{"compound": "HfAuZn3", "space_group": "Pnma", "method": "r2SCAN meta-GGA", "L* value": 81, "a* value": 0.00, "b*": 0.00, "C* (CIELAB color)": 0.00}
{"compound": "CaAuZn2", "space_group": "Cmcm", "method": "r2SCAN meta-GGA", "L* value": 90, "a* value": -2, "b*": 3, "C* (CIELAB color)": 4}
{"compound": "TaVSn", "space_group": "I4mm", "method": "r2SCAN meta-GGA", "L* value": 78, "a* value": -1, "b*": 2, "C* (CIELAB color)": 2}
{"compound": "Sr5LaIn6", "space_group": "Cmmm", "method": "r2SCAN meta-GGA", "L* value": 83, "a* value": -1, "b*": 1, "C* (CIELAB color)": 2}
{"compound": "ordered LaIr2As1.5P0.5", "space_group": "P-4m2", "method": "r2SCAN meta-GGA", "L* value": 73, "a* value": 2, "b*": 5, "C* (CIELAB color)": 6}
{"compound": "Mg4Ni2Sn5", "space_group": "P2/m", "method": "r2SCAN meta-GGA", "L* value": 88, "a* value": 0.00, "b*": 0.00, "C* (CIELAB color)": 0.00}
{"compound": "Nb3W3Mo2", "space_group": "Immm", "method": "r2SCAN meta-GGA", "L* value": 80, "a* value": 2, "b*": 0.00, "C* (CIELAB color)": 2}
{"compound": "Zr3SiC2", "space_group": "P63/mmc", "method": "r2SCAN meta-GGA", "L* value": 77, "a* value": -2, "b*": 6, "C* (CIELAB color)": 6}
{"compound": "MgNiBN", "space_group": "P4/nmm", "method": "r2SCAN meta-GGA", "L* value": 72, "a* value": -1, "b*": 0.00, "C* (CIELAB color)": 1}
{"compound": "LaMgAu4Sn2", "space_group": "R-3m", "method": "r2SCAN meta-GGA", "L* value": 82, "a* value": 2, "b*": 4, "C* (CIELAB color)": 4}
{"compound": "Hg3Ga2I2", "space_group": "P2/m", "method": "r2SCAN+rVV10", "L* value": 66, "a* value": 7, "b*": 4, "C* (CIELAB color)": 8}
{"compound": "SrPt3O4", "space_group": "Pm-3n", "method": "r2SCAN meta-GGA", "L* value": 66, "a* value": 10, "b*": 7, "C* (CIELAB color)": 12}
{"compound": "YMgAl", "space_group": "P63/mmc", "method": "r2SCAN meta-GGA", "L* value": 80, "a* value": 2, "b*": -2, "C* (CIELAB color)": 3}
{"compound": "YTh2B6C3", "space_group": "P6/mmm", "method": "r2SCAN meta-GGA", "L* value": 70, "a* value": -1, "b*": 2, "C* (CIELAB color)": 2}
{"compound": "ZrBeGe", "space_group": "P63/mmc", "method": "r2SCAN meta-GGA", "L* value": 76, "a* value": 0.00, "b*": 4, "C* (CIELAB color)": 4}
{"compound": "Ti5Rh6Au", "space_group": "Immm", "method": "r2SCAN meta-GGA", "L* value": 77, "a* value": 0.00, "b*": -3, "C* (CIELAB color)": 3}
{"compound": "LaAu2Sn2", "space_group": "P4/nmm", "method": "r2SCAN meta-GGA", "L* value": 80, "a* value": 0.00, "b*": 1, "C* (CIELAB color)": 1}
{"compound": "Ca3Cu7Si4", "space_group": "C2/m", "method": "r2SCAN meta-GGA", "L* value": 78, "a* value": -2, "b*": 3, "C* (CIELAB color)": 3}
{"compound": "BaIn3Ge2", "space_group": "C2/m", "method": "r2SCAN meta-GGA", "L* value": 82, "a* value": -1, "b*": -2, "C* (CIELAB color)": 2}
{"compound": "TiTaNb2", "space_group": "P4/mmm", "method": "r2SCAN meta-GGA", "L* value": 73, "a* value": 8, "b*": -3, "C* (CIELAB color)": 9}
{"compound": "AgTe", "space_group": "C2/m", "method": "r2SCAN+rVV10", "L* value": 65, "a* value": -1, "b*": -8, "C* (CIELAB color)": 8}
{"compound": "Sr2Cu2In", "space_group": "Immm", "method": "r2SCAN meta-GGA", "L* value": 83, "a* value": 4, "b*": 6, "C* (CIELAB color)": 7}
{"compound": "ZrCo4Pd", "space_group": "F-43m", "method": "r2SCAN meta-GGA", "L* value": 80, "a* value": 3, "b*": 2, "C* (CIELAB color)": 3}
{"compound": "La2PtCu3", "space_group": "Pmm2", "method": "r2SCAN meta-GGA", "L* value": 72, "a* value": 3, "b*": -6, "C* (CIELAB color)": 6}